Re2/Pt(111), most stable three-dimensional or standing geometry; r²SCAN+rVV10; d$_{min}$(Re-Re) in the cluster: 2.21 Å; nearest-neighbour distance to surface Pt: 2.42 Å; Bader charge transfer from the cluster to the support (positive when the cluster loses electrons): 0.81 e; sum of the Hirshfeld spin moments of the cluster atoms: 2.2 Bohr magnetons; cluster adhesion energy referenced to the unrelaxed gas-phase cluster in its supported shape (positive means bound): 6.23 eV